DFT results

According to PBE0-D3(BJ), the gas-phase reaction Mn(iPr-amd)2 → Mn(iPr-amd) + iPr-amd (iPr-amd: N,N'-diisopropylacetamidinato) has a shortest Mn-N distance to the leaving ligand in the reactant of 2.100 Å, a longest Mn-N distance to the leaving ligand in the reactant of 2.104 Å, a total Wiberg-Mayer bond order to the leaving ligand of 0.63, a Bader charge on the leaving ligand in the reactant of -0.70 e and an electronic dissociation energy to unrelaxed fragments of 419 kJ/mol.